First-principles data

Formula  Space group  Case  Theory  E_strained − E_unstrained [meV atom⁻¹]  Average of the two in-plane principal stresses (tension taken as positive) [GPa]
KTl2InBr4  P2/m  -2.4% biaxial strain in the (100) plane  PET-OMat-S (machine-learned potential)  2.435  -0.436